Q: What does r2SCAN+rVV10 give for SiH3(NMe2) adsorbed on bare diamond(100), with symmetric dimers (2×1) (coverage 0.99 per nm², reacted: split into SiH2 (on C), H (on C) and C2H6N (on C), 1 Si-H and 1 Si-N bonds opened) (remark: this method missed its lab check; other products may be lower)?
A: The reactive adsorption energy relative to the gas-phase molecule (negative = exothermic) is -5.01 eV.

Q: What does ωB97M-V//ωB97X-D3(BJ) give for the gas-phase dissociation PCl2(hmds) → PCl(hmds) + Cl (hmds: bis(trimethylsilyl)amido) (remark: not checked against measurements)?
A: The BDE(0 K) is 3.45 eV.

Task: estimate the r²SCAN result for an In atom (neighbours O at 2.02, 2.11, 2.12, 2.17 and 2.18 Å; nearest metal Zn at 2.92 Å) in a-In–Ga–Zn–O with cation ratio In:Ga:Zn = 10:1:1 (quenched structure 5, no defects) (remark: not checked against measurements; a learned potential made the glass).
Answer: initial-state ΔBE(In 1s) vs. the In mean in the defect-free film -0.07 eV

Q: What does HISS + one-dimensional multiphonon theory with HSE06 coupling give for silicon-site germanium neighboring silicon-site magnesium (Ge$_{\mathrm{Si}}$–Mg$_{\mathrm{Si}}$) in 4H-carborundum (Si_h–Si_k site pair, M(q = +1) = 3 μ_B, M(q = 0) = 2 μ_B) (remark: the pair isn't bound at some charges; such values missed their lab check badly, and real capture can be far faster)?
A: The hole trapping cross-section at 300 K, direct multiphonon mechanism, trap charge 0 before capture is 3e-15 cm².

Q: What does r2SCAN + one-dimensional multiphonon theory with HSE06 coupling give for oxygen-site nitrogen neighboring a vacancy on the zinc sublattice (N$_{\mathrm{O}}$–V$_{\mathrm{Zn}}$) in indium gallium zinc oxide (InGaZnO$_4$) (space group P2/m) (cation-ordered model, O sublattice site surrounded by 2 Ga + 2 Zn at 2.03 Å on average, spin moment 0 μB at charge -1 and 1 μB at charge -2, higher-energy local minimum at charge -1) (remark: one charge is never the lowest (negative U); a lower electronic state was found; near or past the s-wave limit, so it only shows fast capture; such values missed their lab check badly, and real capture can be far faster)?
A: The hole trapping cross-section at 300 K, direct multiphonon mechanism, trap charge -2 before capture is 1.5e-14 cm².

Task: estimate the harmonic transition-state theory on rev-vdW-DF2 result for Si$_3$H$_8$* → SiH$_3$SiHSiH$_3$* + H* on Si-terminated RhSi(011) (MnP type, b < a < c) with 10.1 F nm⁻² preadsorbed (1.58 nm² surface supercell) (remark: this method missed its lab check on clean surfaces' barriers; the layer has a lower arrangement that the search missed; the surface itself rearranges; counts from the reactant's rearranged layer; the top may be too high, as its layer is in a higher form than the reactant's; may include a further rebuilding of the surface; any barrier to entering the layer is left out; DFT didn't follow the whole path).
Answer: base-10 logarithm of the reaction probability per incident gas molecule at 300 °C, if not blocked by the layer 0.0

Q: What does RPBE//r2SCAN+rVV10 give for the reaction Ni(HCOO)2* → Ni vacancy + Ni(HCOO)2(g) at a top Ni atom (originally bonded to 5 F) on (110) NiF$_2$ (surface unit cell of 1.20 nm²) (remark: not checked against measurements; another spin state is close in energy)?
A: The desorption energy of the etching product is 2.37 eV.

Q: What does B2GP-PLYP-D3(BJ)//ωB97X-D3(BJ) give for the gas-phase dissociative ionization e⁻ + YCp2(SiH3) → YCp(SiH3)⁺ + Cp + 2 e⁻ (remark: not checked against measurements)?
A: The thermochemical threshold at 0 K is 10.39 eV.